Calculated properties

- tetragonal La3BiCu2O8 in P4mm: DFT-r2SCAN enthalpy of formation -2.42 eV atom⁻¹
- MgHf2N3 in C2/m: DFT-r2SCAN compression modulus 232 GPa